According to DD-RSH-CAM, an Ag interstitial (Ag_i) in c-BN (remark: the guest may have taken a host atom's site) has a minimum Ag–N interatomic distance in charge state +1 of 1.93 Å, a minimum Ag–N interatomic distance in charge state -1 of 1.92 Å and a minimum Ag–N interatomic distance in charge state -3 of 1.91 Å.